Task: estimate the r2SCAN+DMFT at 600 K with a fixed double counting result for LiCo3Ga4 [Pmmm].
Answer: resistivity's change with a tenth of the assumed scattering rate 79 %